Computed values

Formula	Symmetry	Case	Method	Mean electron effective mass [electron masses]
HfZrTi2O8	Pm	-	DFT-PBEsol	1.62
Ga4TeSeS2	-	two-dimensional structure, biaxial in-plane strain ε = +2%	DFT-r2SCAN	0.20
orthorhombic ZnSiN2	Pna21	under uniaxial strain of -3% in the [001] direction, other dimensions fixed	GLLB-SC	0.35
Mg2ZrTiO6	Fm-3m	-	DFT-r2SCAN	0.32